Crystal, Symmetry, System, Functional, Remark, Result
NdNiSb, F-43m, "temperature: 300, doping: 20", r²SCAN, 4f levels left out, "Fermi surface complexity factor at 300 K for an electron concentration of 10²⁰ cm⁻³ 7.2; best-to-worst-axis S²σ ratio at 300 K, at the electron concentration that maximises the best-axis S²σ 1.0; p-type Fermi surface complexity factor Nv*K* at 10²⁰ cm⁻³ and 300 K 3.2; ratio of the maximum p-type power factor along the best axis to the worst-axis power factor at the same carrier concentration and 300 K 1.0"
Bi2PoTe2, C2/m, "temperature: 300, doping: 20", r²SCAN, -, Fermi surface complexity factor at 300 K for an electron concentration of 10²⁰ cm⁻³ 4.4; p-type Fermi surface complexity factor Nv*K* at 10²⁰ cm⁻³ and 300 K 11.9; ratio of the maximum p-type power factor along the best axis to the worst-axis power factor at the same carrier concentration and 300 K 3.4; two-signed Seebeck coefficient at 300 K 0.0 μV/K
Cs2ZnSn, Cmcm, "temperature: 300, doping: 20", r²SCAN, -, "Fermi surface complexity factor at 300 K for an electron concentration of 10²⁰ cm⁻³ 2.4; best-to-worst-axis S²σ ratio at 300 K, at the electron concentration that maximises the best-axis S²σ 6.4; p-type Fermi surface complexity factor Nv*K* at 10²⁰ cm⁻³ and 300 K 2.2; ratio of the maximum p-type power factor along the best axis to the worst-axis power factor at the same carrier concentration and 300 K 6.9"